Computed values

a mean-field microkinetic model on r2SCAN+rVV10//rev-vdW-DF2 (worse than guessing on published processes) gives thermal ALD of Ir on Ir(211) from IrCp(CO)2, then O2 (doses: 10 Pa for 2 s then 100 Pa for 10 s, with 5 s purges) (remark: this model missed its lab check; every site acts as a step edge in the model; the precursor already loosens a ligand as it lands; the model has no sink for the precursor's carbon, so any that stays limits growth; no growth of Ir, with solid IrO2 favoured; that may be false, as this functional puts deposition too far uphill) a net Ir atom uptake per ALD cycle at 200 °C of 0.00 atoms/nm² and a net Ir atom uptake per ALD cycle at 300 °C of 0.00 atoms/nm².